1. bixbyite In2O3 [Ia-3], Al on In's site, charge +1, spin 1/2, on the In site with 6 O at a mean 2.19 Å, about C2 symmetry, nucleus: In with 6 O at 2.13 to 2.25 Å, 4.21 Å from the atom with the most spin, mean of 2 alike: DD-PBE0 on HSE06 geometries ¹¹⁵In nuclear quadrupole coupling constant -103 MHz, Voronoi spin population of the atom 0.000 electrons
2. InGaZnO4 [P2/m], vacancy of Ga, Ga and Zn ordered in rows, charge 0, spin 1/2, about C1 symmetry, nucleus: In with 6 O at 2.15 to 2.22 Å, 3.88 Å from the atom with the most spin: HSE06 (remark: the state is in doubt) ¹¹⁵In nuclear quadrupole coupling constant 191 MHz, EFG asymmetry parameter η 0.32, Voronoi spin population of the atom 0.000 electrons